Computed values

tetragonal CuIn2PSe2 [I-4m2], (100) slab, t_film = 8.2 Å
functional: r²SCAN+SOC
surface energy: 0.54 J/m²

monoclinic PbSSeSn [P21/m], (010) slab, t_film = 8.4 Å
functional: PBEsol
surface energy: 0.27 J/m²

BiInSe3 [Pnma], (010) surface, 4.1 Å film
functional: PBEsol
surface energy: 0.23 J/m²

tetragonal CoNi3Pt [I4mm], (110) slab, t_film = 3.6 Å
functional: EAM (force field)
surface energy: 2.24 J/m²

hexagonal Au2PdZn3Zr3 [P-62m], (10-10) slab, t_film = 6.4 Å
functional: HSE06
remark: doubtful: it includes the strain energy of another functional's geometry
surface energy: 1.90 J/m²

Pt8Sn [I4/mmm], (001) surface, 5.9 Å film
functional: HSE12s
remark: doubtful: it includes the strain energy of another functional's geometry
surface energy: 1.85 J/m²

tetragonal Al4Cu2Fe [I4/mmm], (101) slab, t_film = 11.5 Å
functional: r²SCAN+rVV10
surface energy: 1.84 J/m²

Sc3GeTe2 [C2/c], (010) surface, 18.1 Å film
functional: PET-OMat-S (machine-learned potential)
surface energy: 1.20 J/m²

tetragonal Ge2Hf2Ta [P4/mbm], (101) slab, t_film = 9.8 Å
functional: SevenNet-0 (machine-learned potential)
surface energy: 1.98 J/m²

monoclinic C3Cr2Ti2 [C2/m], (001) slab, t_film = 14.4 Å
functional: LDA
remark: doubtful: it includes the strain energy of another functional's geometry
surface energy: 3.09 J/m²

rhombohedral ordered Cd0.5Hg0.5S [R3m], (11-20) slab, t_film = 4.1 Å
functional: PBEsol
surface energy: 0.27 J/m²

rhombohedral Cu3Ir [R-3m], (11-20) slab, t_film = 7.8 Å
functional: r²SCAN+SOC
remark: doubtful: it includes the strain energy of another functional's geometry
surface energy: 2.16 J/m²

tetragonal Mg2Pd [I4/mcm], (101) slab, t_film = 8.4 Å
functional: PBEsol
surface energy: 1.12 J/m²

tetragonal BaGe2In4 [P42/mnm], (001) slab, t_film = 6.7 Å
functional: PBEsol
surface energy: 0.51 J/m²

hexagonal CuIn [P6/mmm], (10-10) slab, t_film = 6.1 Å
functional: BEEF-vdW
remark: doubtful: it includes the strain energy of another functional's geometry
surface energy: 0.75 J/m²

orthorhombic KO6Ru2Sc [Imm2], (100) slab, t_film = 11.3 Å
functional: PBEsol
remark: doubtful
surface energy: 1.07 J/m²

tetragonal Al3N4Ti [I4/mmm], (100) slab, t_film = 10.3 Å
functional: optB88-vdW
remark: doubtful: it includes the strain energy of another functional's geometry
surface energy: 1.52 J/m²

cubic ILi [Fm-3m], (110) slab, t_film = 4.2 Å
functional: LDA
remark: doubtful: it includes the strain energy of another functional's geometry
surface energy: 0.23 J/m²

rhombohedral ordered Hg0.5Zn0.5O [R-3m], (10-10) slab, t_film = 3.7 Å
functional: LDA
surface energy: 1.62 J/m²

Sc4TiN4 [I4/m], (100) surface, 7.0 Å film
functional: r2SCAN
surface energy: 1.94 J/m²

tetragonal CoSc2Si2 [P4/mbm], (100) slab, t_film = 15.2 Å
functional: r²SCAN+rVV10
surface energy: 2.04 J/m²

cubic InScYZn [F-43m], (110) slab, t_film = 7.5 Å
functional: r2SCAN
surface energy: 1.12 J/m²

cubic PPtRu [F-43m], (110) slab, t_film = 11.8 Å
functional: HSE06
remark: doubtful: it includes the strain energy of another functional's geometry
surface energy: 1.84 J/m²

monoclinic AgBi2ClSe3 [P21/m], (010) slab, t_film = 6.1 Å
functional: LDA
remark: doubtful: it includes the strain energy of another functional's geometry
surface energy: 0.59 J/m²

trigonal ordered InP0.75As0.25 [P3m1], (11-20) slab, t_film = 6.3 Å
functional: PBEsol+D3(BJ)
remark: doubtful: it includes the strain energy of another functional's geometry
surface energy: 0.89 J/m²

tetragonal Al4RhRu3 [I4/mmm], (100) slab, t_film = 8.4 Å
functional: PET-OMAD-S (machine-learned potential)
surface energy: 2.36 J/m²

tetragonal Pd3Pt [I4/mmm], (100) slab, t_film = 7.8 Å
functional: EAM (force field)
surface energy: 1.81 J/m²

rhombohedral ClCsF6 [R-3], (11-20) slab, t_film = 15.8 Å
functional: r²SCAN-L
remark: doubtful: it includes the strain energy of another functional's geometry
surface energy: 0.10 J/m²

tetragonal AgAl [P4/nmm], (100) slab, t_film = 4.3 Å
functional: r²SCAN+D3(BJ)+SOC
remark: doubtful: it includes the strain energy of another functional's geometry
surface energy: 1.36 J/m²

tetragonal Au2EuGe2 [I4/mmm], (100) slab, t_film = 4.4 Å
functional: HSE06
remark: doubtful: it includes the strain energy of another functional's geometry
surface energy: 0.82 J/m²

orthorhombic ordered W0.5Mo0.5Ge2 [Cmmm], (010) slab, t_film = 8.2 Å
functional: PET-OMAD-S (machine-learned potential)
surface energy: 1.65 J/m²

trigonal PdPtSb2 [P-3m1], (10-10) slab, t_film = 14.3 Å
functional: PBEsol
surface energy: 0.77 J/m²